Computed values

Q: What does DFT (PBE) give for Cr₂HfCN₂ in I4/mmm (at the lattice parameters of Ti₂HfCN₂)?
A: The magnetization M is 0.92 Bohr magnetons per atom.

Q: What does DFT (r2SCAN) give for KCuVN₂ in P4̄m2 (-1.5% biaxial strain parallel to (001)) (remark: doubtful)?
A: The magnetization M is 0.20 Bohr magnetons per atom.

Q: What does DFT (PBE) give for GdZnPO in R3̄m?
A: The magnetization M is 1.75 Bohr magnetons per atom.

Q: What does DFT (PBE) give for Cr₂CoGa in Fm3̄m (remark: doubtful)?
A: The magnetization M is 1.44 Bohr magnetons per atom.